Computed values

formula & method & remark & result & expt. \\
\hline
β-AlIn$_{0.5}$Ga$_{0.5}$O$_{3}$/β-Ga$_{2}$O$_{3}$ heterojunction, strained to β-Ga$_{2}$O$_{3}$ (010) & a dielectric-dependent hybrid+SOC & - & conduction band offset of the second layer with respect to the first layer -0.0607 eV; calculated energy gap of the first layer 5.14 eV; calculated energy gap of the second layer 5.04 eV & - \\
Zn$_{0.75}$Cd$_{0.1875}$Mg$_{0.0625}$S$_{0.125}$Se$_{0.875}$/MgS heterojunction, strained to GaAs (001) & HSE06+SOC & - & conduction band offset of the second layer with respect to the first layer 0.773 eV; valence band offset of the first layer with respect to the second layer 1.57 eV; calculated energy gap of the first layer 2.19 eV; calculated energy gap of the second layer 4.53 eV & - \\
In$_{0.75}$Ga$_{0.25}$As$_{0.625}$P$_{0.375}$/InAlAs (In content 50%) heterojunction, strained to In$_{0.625}$Al$_{0.375}$As (001) & HSE06+SOC & - & conduction band offset of the second layer with respect to the first layer 0.461 eV; valence band offset of the first layer with respect to the second layer 0.119 eV; calculated energy gap of the first layer 0.772 eV; calculated energy gap of the second layer 1.35 eV & - \\
Ge/Si heterojunction, strained to Si$_{0.3125}$Ge$_{0.6875}$ (110) & HSE06+SOC & - & conduction band offset of the second layer with respect to the first layer -0.420 eV; valence band offset of the first layer with respect to the second layer 0.721 eV; calculated energy gap of the first layer 0.624 eV; calculated energy gap of the second layer 0.926 eV & the interface of Ge with Si: valence band offset = 0.78 eV (in size, unstrained, derived from SiGe alloy core levels assumed as reference, spatially resolved EELS); the interface of Si with Ge: conduction band offset = 0.24 eV (in size, 298 K, n-Ge on p-Si heterojunction, capacitance-voltage) \\
In$_{0.9375}$Al$_{0.0625}$As$_{0.6875}$Sb$_{0.3125}$/In$_{0.125}$Ga$_{0.875}$As$_{0.1875}$Sb$_{0.8125}$ heterojunction, strained to In$_{0.25}$Ga$_{0.75}$Sb (110) & HSE06+SOC & a layer has next to no gap & conduction band offset of the second layer with respect to the first layer 0.293 eV; valence band offset of the first layer with respect to the second layer -0.327 eV; calculated energy gap of the first layer 0.0825 eV; calculated energy gap of the second layer 0.0479 eV & - \\
GaAsSb (Sb content 68.75%)/CdSSe (Se content 18.75%) heterojunction, strained to InP$_{0.75}$Sb$_{0.25}$ (110) & HSE06+SOC & this method failed a lab check: barrier for electrons & conduction band offset of the second layer with respect to the first layer -0.369 eV & - \\
Si0.71875Ge0.28125/Si0.875Ge0.0625Sn0.0625 on Si(001) & HSE06+SOC & - & conduction band offset of the second layer with respect to the first layer -0.0914 eV; valence band offset of the first layer with respect to the second layer -0.00161 eV; calculated energy gap of the first layer 0.915 eV; calculated energy gap of the second layer 0.822 eV & - \\
In0.1875Al0.125Ga0.6875As/In0.125Ga0.875As on In0.125Al0.875As(001) & HSE06+SOC & - & conduction band offset of the second layer with respect to the first layer -0.0983 eV; valence band offset of the first layer with respect to the second layer -0.0619 eV; calculated energy gap of the first layer 1.18 eV; calculated energy gap of the second layer 1.02 eV & - \\